Computed values

crystal, system, method, ECN(Sc), "d_mean(Sc), bond length [Å]", ECN(Hf), "d_mean(Hf), bond length [Å]", ECN(Zr), "d_mean(Zr), bond length [Å]"
polar orthorhombic Hf₀.₅Zr₀.₅O₂ (space group 29) with cation-site Sc at 12.5% and compensating O vacancies on 3.12% of the O sublattice, "in-plane cell vectors of the polar phase's (001) plane scaled by 0% biaxial strain, own orientation of lowest energy, one special quasi-random Hf₁₄Zr₁₄Sc₄O₆₂ cell", r2SCAN+rVV10, 6.2, 2.136, 6.7, 2.126, 6.5, 2.137